Simulation summary

With HSE06 ΔSCF on r2SCAN+rVV10 geometries, we obtain for a surface Hf atom (bonded to 6 O, and to N of the adsorbate; 1.5 Å below the adsorbate-free surface's top heavy atom; one of 2 alike) beside intact adsorbed SiH2(NHtBu)2 on hydroxylated monoclinic HfO2(-111), with 2.3 terminal OH and 2.3 bridging OH per nm² (coverage 0.76 per nm²) (remark: its lab check passed, but had no case like this; less sure for a transition metal in a compound) a Hf 4f7/2 binding energy shift relative to the substrate peak of -0.04 eV.